According to ωB97X-D3(BJ), gaseous Se(NMe2)2⁺ (doublet, cation of: bis(dimethylamido)selenium) has a charge on the Se atom from Hirshfeld population analysis (HPA) of 0.43 e, a minimum q$_{Hirshfeld}$ among the NMe₂ ligands of 0.18 e, a highest Hirshfeld charge on an NMe2 ligand of 0.40 e, a Hirshfeld atomic spin population of selenium of 0.37, a lowest Hirshfeld spin population of any NMe2 ligand of 0.04 and a maximum Hirshfeld spin population on a single dimethylamido ligand of 0.60.
According to ωB97X-D3(BJ), gaseous SeS⁻ (doublet, anion of: selenium monosulfide) has a charge on the Se atom from Hirshfeld population analysis (HPA) of -0.49 e, a charge on the S atom from Hirshfeld population analysis (HPA) of -0.51 e, a Hirshfeld atomic spin population of selenium of 0.53 and a Hirshfeld atomic spin population of sulfur of 0.47.
At the ωB97X-D3(BJ) level, gaseous SeMe(vinyl)⁺ (doublet, cation of: methyl(vinyl)selenium) shows a charge on the Se atom from Hirshfeld population analysis (HPA) of 0.49 e, a net Hirshfeld charge on the Me ligand of 0.20 e, a net Hirshfeld charge of the vinyl fragment of 0.31 e, a Hirshfeld atomic spin population of selenium of 0.63, a sum of Hirshfeld atomic spin populations over the methyl ligand of 0.06 and a Hirshfeld spin density on the vinyl ligand of 0.32.
At the ωB97X-D3(BJ) level, gaseous Se(tBu)Cl⁺ (doublet, cation of: (tert-butyl)chloroselenium) shows a charge on the Se atom from Hirshfeld population analysis (HPA) of 0.53 e, a net charge on the tert-butyl ligand from Hirshfeld population analysis of 0.33 e, a charge on the Cl atom from Hirshfeld population analysis (HPA) of 0.14 e, a Hirshfeld atomic spin population of selenium of 0.75, a Hirshfeld spin population on the tert-butyl ligand of 0.07 and a Hirshfeld atomic spin population of chlorine of 0.18.